First-principles data

r2SCAN run on Ti2TaBi (space group P4/mmm) finished: ω_p = 3.88 eV, Fermi velocity v_F (rms) = 3.83 ×10⁵ m/s, ρ_0λ product = 13.5 ×10⁻¹⁶ Ω m², smallest principal plasma frequency = 3.53 eV, maximum plasma energy ħω_p = 4.51 eV, resistivity scaling figure of merit ρλ for the best axis = 9.99 ×10⁻¹⁶ Ω m²
r2SCAN run on Sc2Zn15Al2 (space group R-3m) finished: interband ε_2 at 0.5 eV = 55, interband ε_2 at 0.75 eV = 50, interband ε_2 at 1 eV = 45, interband ε_2 at 1.25 eV = 38, interband ε_2 at 1.5 eV = 40, interband ε_2 at 2 eV = 33
r2SCAN shifted to the HSE06 gap run on LiH2PO3 (space group Pna21) finished: direct-transition absorption onset at α = 1 × 10⁴ cm⁻¹ = 8.95 eV, calculated offset of the absorption onset above the band gap = 0.01 eV, direct-transition absorption onset at α = 10 × 10⁴ cm⁻¹ = 9.14 eV, absorption coefficient at 589 nm from direct transitions = 0.00 per μm, limiting efficiency of a 0.5-micrometre-thick solar cell based on the direct absorption spectrum = 0.0 %
r2SCAN run on Ag8In2Ga3 (space group P2/m) finished: color coordinate L* = 90, colour parameter a* = 0.00, b* = 1, chroma C* = 1
r2SCAN run on post-perovskite CaSnO3 finished: density-of-states mass of conduction electrons = 0.35 m_e, N_c at 300 K = 5.3e+18 per cm³, E_CB2 − E_CB1 = 2.12 eV, hole effective mass = 3.4 m_e, density of states effective mass of holes = 8.5 m_e, VB effective density of states at 300 K = 6.2e+20 per cm³
r2SCAN run on KAu3Si2 (space group C2/m) finished: interband ε_2 at 0.5 eV = 6.3, interband ε_2 at 0.75 eV = 8.7, interband ε_2 at 1 eV = 9.1, interband ε_2 at 1.25 eV = 13, interband ε_2 at 1.5 eV = 20, interband ε_2 at 2 eV = 20
r2SCAN run on Na2Sr(CO3)2 (space group R-3) finished: in-plane (ab) hole effective mass = 5.6 m_e, hole effective mass along the c axis = 11 m_e
r2SCAN+rVV10 run on C8H7O9Tb (space group P-1) finished: volume = 9 Å3/atom
r2SCAN + SOC run on Pa2O2Se2S (space group R-3m) finished: magnitude of the valence-band spin splitting = 0.00 meV, linear spin-splitting coefficient for holes = 0.00 eV Å, conduction band spin-splitting energy = 0.00 meV, linear spin-splitting coefficient of the conduction band = 0.00 eV Å
r2SCAN run on Sr2Cu3Ga4Ge (space group P-4m2) finished: interband ε_2 at 0.5 eV = 74, interband ε_2 at 0.75 eV = 69, interband ε_2 at 1 eV = 33, interband ε_2 at 1.25 eV = 19, interband ε_2 at 1.5 eV = 16, interband ε_2 at 2 eV = 18
r2SCAN+U run on Sr3LaV2O8 (space group Amm2) finished: lanthanum 5d occupation number per atom = 1.2, mean energy of the filled lanthanum 5d states measured from the valence band edge = -3.98 eV, lanthanum 4f occupation number per atom = 0.2, mean energy of the filled lanthanum 4f states measured from the valence band edge = -3.12 eV, vanadium 3d occupation number per atom = 3.1, mean energy of the filled vanadium 3d states measured from the valence band edge = -3.28 eV
r2SCAN run on BaPdCuP2 (space group I-4m2) finished: average net Bader charge per Ba atom = 1.26 e, average net Bader charge per Pd atom = -0.24 e, average net Bader charge per Cu atom = 0.27 e, average net Bader charge per P atom = -0.64 e
HSE06 run on SrTeO3 (space group P21/c) finished: calculated bandgap energy = 5.0 eV
r2SCAN run on Sc2Mn2Sn2C (space group C2/m) finished: shear modulus = 38.6 GPa, modulus of elasticity = 99.7 GPa, Poisson ratio = 0.29, ρ_calc = 5.97 g/cm3, bulk modulus B = 77.9 GPa, A^U = 1.6
HSE06 run on stannite-type CuZn2GaS4 finished: calculated minimum direct band gap = 2.63 eV, calculated E_gap with SO coupling = 2.62 eV
r2SCAN run on YSc6Zr2 (space group P-6m2) finished: net magnetization = 0.1 μB/atom